DFT results

We ran PBEsol0 on ordered Mg0.5Hg0.5S in R3m and found that its calculated lowest direct band-gap energy E_dir is 2.274 eV.